Simulation summary

crystal; symmetry; functional; hole mass (harmonic mean over directions) [m_e]
GaAl₂N₃; I4/mmm, no. 139; rev-vdW-DF2; 0.745